Calculated properties

Formula	Functional	Remark	Result
amorphous Hf0.5Zr0.5O1.22N0.52/GaN	dielectric-dependent PBE0	a learned potential made the glass	calculated gate dielectric bandgap 4.083 eV
a-SiO2/mostly crystalline HfO2 interface with a 75/25 Dy/Y mixed-oxide layer	r²SCAN with HSE06's opening	a learned potential made the glass; 4f levels left out	calculated slab E_g 4.976 eV